{"compound": "tetragonal CaCs2H4", "space_group": "I4/mmm", "method": "DD-RSH-CAM with spin-orbit coupling", "computed lowest direct band-to-band transition energy minus band gap in DD-RSH-CAM [eV]": 0.03}
{"compound": "tetragonal LuNaRb2Br6", "space_group": "I4/m", "method": "DD-RSH-CAM with spin-orbit coupling", "computed lowest direct band-to-band transition energy minus band gap in DD-RSH-CAM [eV]": 0.00}